DFT results

| crystal | system | method | remark | result |
|---|---|---|---|---|
| Li/Y co-doped zinc-blende ZnO (16.7% Li and 16.7% Y, as fractions of cation sites) | zero external stress, random alloy modelled by one Zn₃₂Li₈Y₈O₄₈ SQS | r²SCAN+rVV10 | not checked against measurements | lattice constant a 4.598 Å |
| reaction SiH3N(CH3)2* → N(CH3)2* + SiH3* on Si-terminated PtSi(011) (axes b < a < c) precovered with 6.3 Cl per nm² | in-plane cell area 1.58 nm² | harmonic transition-state theory on optB88-vdW//rev-vdW-DF2 | the same calculation in rev-vdW-DF2 missed its lab check on clean surfaces' barriers; the surface itself rearranges; may be too fast, as any rise to the separated fragments isn't counted | log10 of the forward rate constant in s⁻¹ (200 °C) -2.3; log10 of the forward rate constant in s⁻¹ (300 °C) -0.2; log10 of the forward rate constant in s⁻¹ (400 °C) 1.4; log10 of the reaction probability per collision from the gas (300 °C, if the layer doesn't block it) -12.7 |